When hexagonal Ni$_{9}$Co$_{3}$Mn$_{2}$P$_{7}$ (P$\bar{6}$, #174) is calculated with r²SCAN, the volume is 11.3 Å³ per atom. When monoclinic RuSr$_{2}$NaO$_{6}$ (P2$_{1}$/c, #14) is calculated with GGA-PBE, the volume is 13.8 Å³ per atom.